SevenNet-0 (machine-learned potential) gives HfWC in P3m1 a mean atomic volume of 14.4 Å3/atom.
DFT-PBE gives a (100)-oriented surface of Cd$_5$SSe$_4$ in Imm2 (4.3 Å film) an electron affinity of 3.88 eV.
DFT-r2SCAN gives Au substituting for Ni in PtNiCuAl3 in R3m (1 in 4) a near-Fermi-level density of states (DOS, window half-width ≈ 0.4 eV) of 0.439 states/eV per atom.
DFT-r2SCAN gives RuPtNi4Si6 in I-42m (remark: doubtful: the cell and its end members may not have kept one structure) an energy relative to the composition-weighted average of PtNi$_2$Si$_3$ and RuNi$_2$Si$_3$ in their P-4m2 forms of -2.980 meV/atom.
DFT-PBE predicts that AlGa$_3$O$_6$ in Cm has a mean atomic volume of 10.6 Å3/atom.
DFT-PBEsol gives a neutral Pd vacancy in PdSe in P-3m1 (36-atom cell) a near-Fermi-level density of states (DOS, window half-width ≈ 0.4 eV) of 0.550 states/eV per atom.
DFT-PBEsol predicts that TiAs$_2$ in Pnnm has a heat of formation of -0.71 eV per atom.
DFT-PBE gives Sr$_2$LaFeO$_6$ in R-3 a lattice parameter a of 5.950 Å and a cell length c of 13.93 Å.
DFT-PBEsol gives a (11-20)-oriented surface of BaSi$_2$ in P6/mmm (8.2 Å film) a ⟨d$_{NN}$⟩ of 2.719 Å, a separation of the film's two opposite outermost atomic planes of 6.694 Å and a minimum atomic pair distance r$_{min}$ of 2.362 Å.
DFT-HSE06 predicts that an Au atom occupying a Cd lattice site (site 2 of 2) in Cd$_2$MgZnTe$_4$ in I-4 (1 in 8) (remark: doubtful) has a total spin moment m$_s$ of the cell of 1 μ_B.
DFT-PBEsol gives the (11-20) surface of Zn4SSe2Te in P3m1 (6.0 Å film) a ⟨d$_{NN}$⟩ of 2.368 Å, a separation of the film's two opposite outermost atomic planes of 4.716 Å and a minimum atomic pair distance r$_{min}$ of 2.240 Å.
LAK gives the neutral H interstitial in SnPtS$_3$Se in P3m1 (under -0.8% of biaxial strain in the (0001) plane (on the ordered crystal's own axes), 24-atom cell) a calculated electronic gap between occupied and empty levels of 0.000 eV.
DFT (LDA) gives a (110)-oriented surface of Heusler VMn$_2$Al in Fm-3m (6.2 Å film) (remark: doubtful: it includes the strain energy of another functional's geometry) a surface energy per unit area of 3.13 J/m2.
DFT (LDA) predicts that a (010)-oriented surface of AuCuSn$_2$ in Pnnm (7.2 Å film) has a surface energy per unit area of 0.88 J/m2.
DFT-PBE gives a neutral Ag vacancy in AgTa$_2$Sb$_3$ in P-4m2 (24-atom cell) a near-Fermi-level density of states (DOS, window half-width ≈ 0.4 eV) of 0.554 states/eV per atom.
DFT-PBEsol gives the (100) surface of TiVGeSi3 in C2 (6.2 Å film) an electron work function of 4.34 eV.
DFT-PBEsol predicts that the (100) surface of CoPdSi2 in P21 (13.9 Å film) has an electron work function of 4.74 eV.
DFT-PBEsol gives a (11-20)-oriented surface of RbAsF$_6$ in R-3 (3.8 Å film) an electron affinity of 3.62 eV.
AM05 predicts that a (001)-oriented surface of rock salt MgS (12.9 Å film) has an electron affinity of 2.69 eV.
DFT-PBEsol predicts that Si has a highest Γ-point phonon frequency of the simulation cell of 509.0 cm⁻¹.
HSEsol predicts that SnPbSTe in R3m has a calculated energy gap of 0.56 eV.
DFT (LDA) gives a sheet of AsSbSTe2 (under +1.6% of biaxial strain in its plane) a lattice parameter a of 4.037 Å and a thickness t measured between outermost atomic centres of 6.746 Å.
LAK predicts that B2 FeCo in Pm-3m (remark: doubtful) has a near-Fermi-level density of states (DOS, window half-width ≈ 0.4 eV) of 0.303 states/eV per atom and a spin polarisation in the vicinity of the Fermi level of -17.33 %.
DFT (LDA) predicts that a (110)-oriented surface of MgHgS$_2$ in P4/mmm (8.1 Å film) (remark: doubtful: it includes the strain energy of another functional's geometry) has a surface energy per unit area of 0.59 J/m2.